DFT results

We ran r²SCAN on the S_Si substitutional defect at the (131) twin boundary in C54-type TiSi2 (Si-site substitution at a distance of 0.4 Å from the boundary plane, 0.73 nm² per solute atom, lattice parameters ordered a < b < c) (remark: not checked against measurements) and found that its segregation energy from a substitutional site in bulk TiSi2 (negative if bound) is -0.26 eV.